- HCHO* → CH<sub>2</sub>* + O* on Ir(100): rev-vdW-DF2 (remark: not checked against measurements) energy change of the surface reaction, each species adsorbed on its own -0.21 eV
- dissociation of adsorbed CH<sub>3</sub>C(CH<sub>3</sub>)NCCH<sub>2</sub> into adsorbed CH<sub>3</sub>CCH<sub>3</sub> and CH<sub>2</sub>CN on Al/Cu-terminated η2-CuAl(001) (axis setting b < c < a): RPBE//rev-vdW-DF2 (remark: not checked against measurements) energy change of the surface reaction, each species adsorbed on its own -0.30 eV